First-principles data

Q: What does DFT-PBEsol give for ScGe2InSeS4 [Cm, monoclinic]?
A: The mean distance from the In site to its 6 nearest neighbours is 2.681 Å.

Task: estimate the DFT (r2SCAN) result for LuInSi2O7 [C2, monoclinic].
Answer: mean distance from the In site to its 6 nearest neighbours 2.177 Å

Task: estimate the hybrid DFT (HSE06) result for In2Hf2O7 [C2/m, monoclinic].
Answer: mean distance from the In site to its 6 nearest neighbours 2.212 Å

Q: What does DFT (r2SCAN) give for InNbO4 [P21/c]?
A: The mean distance from the In site to its 6 nearest neighbours is 2.172 Å.